{"formula": "yttrium scandium nitride Y3Sc2N5", "sg": "R-3m", "xc": "PET-OMAD-S+D3(BJ) (machine-learned potential)", "elastic constant C44 [GPa]": 146.9}
{"formula": "TaNbMo3", "sg": "Cm", "case": "-2% uniaxial strain along [010]", "xc": "DFT (PBEsol)", "volume [Å³ per atom]": 16.0}